Calculated properties

Within r²SCAN, AcNiZn2 (#62) is found to have a net spin moment of 0.00 μB/atom.
TiSn2 (#70) was studied in r²SCAN, where its net spin moment equals 0.00 μB/atom.